Computed values

[transition-state theory on rev-vdW-DF2//r2SCAN+rVV10 (no better than guessing on published processes)] bare Mo(110) versus β-Si3N4(0001) with 6.0 OH and 6.0 NH per nm², initial uptake of MoO2Cl2 after the inhibitor (dimethylamino)trimethylsilane (100 Pa; a full layer wherever it stays), precursor at 10 Pa (remark: this method missed its lab check on sticking probabilities; first steps on ideal surfaces, not a film's selectivity; the slab has a lower form; this approach missed its lab check on selectivity; uptake on Mo(110) may be too high; uptake on hydroxylated Si3N4 is rough): log10(rate on Mo(110) / rate on hydroxylated Si3N4) at 250 °C = 14.3, log10(rate on Mo(110) / rate on hydroxylated Si3N4) at 400 °C = 12.0, log10(rate on Mo(110) / rate on hydroxylated Si3N4) at 550 °C = 10.5